Al4GaPAs4 (space group Imm2)
functional: r2SCAN+D3(BJ)-ATM+SOC
hole eff. mass (directional harmonic avg.): 0.262 m₀

AlGaSe2 (space group Pnma)
functional: DFT-r2SCAN
remark: doubtful
hole eff. mass (directional harmonic avg.): 0.791 m₀